Simulation summary

Crystal, Symmetry, Case, Method, Calculated band gap [eV]
LiAg3I4, I-42m, "biaxial ε_∥ = +2%, (001) plane", DFT-r2SCAN, 2.4
Mg3SSeTe, Cm, -, r2SCANh, 3.1